Within r2SCAN, Ta4V13Cr3B16 in I4/m is found to have a ρ_calc of 7.88 g/cm3, a decomposition energy (negative if stable) of 93 meV/atom, a cohesive energy per atom of 6.35 eV atom⁻¹ and a DOS at E_F of 0.36 per eV per atom.
SnGeC in P-3 was studied in r2SCAN, where its ρ_calc equals 5.06 g/cm3, its decomposition energy (negative if stable) equals 48 meV/atom, its cohesive energy per atom equals 4.87 eV atom⁻¹ and its DOS at E_F equals 0.02 per eV per atom.
Within r2SCAN+U, Fe9O14 in P21/c is found to have a ρ_calc of 5.18 g/cm3 and a decomposition energy (negative if stable) of 41 meV/atom.
Within r2SCAN+U, MnFe3O2(PO4)2 in P21/c is found to have a ρ_calc of 4.08 g/cm3 and a decomposition energy (negative if stable) of 5 meV/atom.
Within r2SCAN, SrTiInSi2 in P4/nmm is found to have a ρ_calc of 4.60 g/cm3, a decomposition energy (negative if stable) of 309 meV/atom, a cohesive energy per atom of 3.97 eV atom⁻¹ and a DOS at E_F of 0.23 per eV per atom.
Within r2SCAN, SiAs4O12 in P21/c is found to have a ρ_calc of 5.06 g/cm3, a decomposition energy (negative if stable) of 142 meV/atom and a cohesive energy per atom of 4.34 eV atom⁻¹.
Within r2SCAN+rVV10, Ga3Br5 in Cmcm is found to have a ρ_calc of 4.13 g/cm3, a decomposition energy (negative if stable) of 17 meV/atom and a cohesive energy per atom of 2.83 eV atom⁻¹.
Measurements on FeIr3 (Pm-3m) find a density of 19.3 g/cm³ (chengdeite, X-ray density). FeIr3 in Pm-3m was studied in r2SCAN, where its ρ_calc equals 19.05 g/cm3, its decomposition energy (negative if stable) equals 31 meV/atom, its cohesive energy per atom equals 6.59 eV atom⁻¹ and its DOS at E_F equals 0.93 per eV per atom.
LiAg2VO4 in Cmce was studied in r2SCAN, where its ρ_calc equals 5.39 g/cm3, its decomposition energy (negative if stable) equals 2 meV/atom and its cohesive energy per atom equals 4.61 eV atom⁻¹.
Within r2SCAN, LuMoO3 in P-1 (NSP calculation) is found to have a ρ_calc of 8.93 g/cm3 and a cohesive energy per atom of 6.61 eV atom⁻¹.
TiNb5Mn9Sn4Ge in I-4 was studied in r2SCAN, where its ρ_calc equals 7.90 g/cm3, its decomposition energy (negative if stable) equals 80 meV/atom, its cohesive energy per atom equals 4.26 eV atom⁻¹ and its DOS at E_F equals 0.52 per eV per atom.
Within r2SCAN, Ir2O3 in Pn-3m is found to have a ρ_calc of 13.23 g/cm3, a decomposition energy (negative if stable) of 330 meV/atom and a cohesive energy per atom of 5.08 eV atom⁻¹.
Te2S in Fdd2 was studied in r2SCAN+rVV10, where its ρ_calc equals 4.58 g/cm3, its decomposition energy (negative if stable) equals 107 meV/atom and its cohesive energy per atom equals 2.59 eV atom⁻¹.
Within r2SCAN, V4MnNi10 in Immm is found to have a ρ_calc of 8.42 g/cm3, a decomposition energy (negative if stable) of 32 meV/atom, a cohesive energy per atom of 4.77 eV atom⁻¹ and a DOS at E_F of 0.75 per eV per atom.
Within r2SCAN, NaRaP in P63/mmc is found to have a ρ_calc of 5.05 g/cm3, a decomposition energy (negative if stable) of 34 meV/atom and a cohesive energy per atom of 2.81 eV atom⁻¹.
Zr3SnGe3 in Immm (no spin) was studied in r2SCAN, where its ρ_calc equals 6.97 g/cm3, its cohesive energy per atom equals 5.13 eV atom⁻¹ and its DOS at E_F equals 0.363 per eV per atom.
MnFe7 in Im-3m was studied in r2SCAN, where its ρ_calc equals 7.64 g/cm3, its decomposition energy (negative if stable) equals 64 meV/atom, its cohesive energy per atom equals 4.42 eV atom⁻¹ and its DOS at E_F equals 0.59 per eV per atom.
Within r2SCAN, MgBe4O5 in R3m is found to have a ρ_calc of 3.08 g/cm3 and a cohesive energy per atom of 5.94 eV atom⁻¹.
Au3SbSe4 in P-1 was studied in r2SCAN+rVV10, where its ρ_calc equals 8.71 g/cm3, its decomposition energy (negative if stable) equals 19 meV/atom and its cohesive energy per atom equals 3.26 eV atom⁻¹.
When Cu4O3 (I41/amd) is measured, the density is 6.04 g/cm³ (paramelaconite, tetragonal). Cu4O3 in I41/amd was studied in r2SCAN+U+rVV10, where its ρ_calc equals 6.10 g/cm3 and its decomposition energy (negative if stable) equals 8 meV/atom.
InGeRuO6 in P-31c was studied in r2SCAN, where its ρ_calc equals 6.42 g/cm3, its decomposition energy (negative if stable) equals -10 meV/atom and its cohesive energy per atom equals 4.83 eV atom⁻¹.
Within r2SCAN, Cu3O2 in Cmmm is found to have a ρ_calc of 4.77 g/cm3 and a cohesive energy per atom of 4.02 eV atom⁻¹.
Nb10V14InSn7H2 in Cmmm was studied in r2SCAN, where its ρ_calc equals 7.76 g/cm3, its decomposition energy (negative if stable) equals 56 meV/atom, its cohesive energy per atom equals 4.84 eV atom⁻¹ and its DOS at E_F equals 0.54 per eV per atom.
Ti3SiO8 in P21/m was studied in r2SCAN+U, where its ρ_calc equals 3.94 g/cm3 and its decomposition energy (negative if stable) equals 81 meV/atom.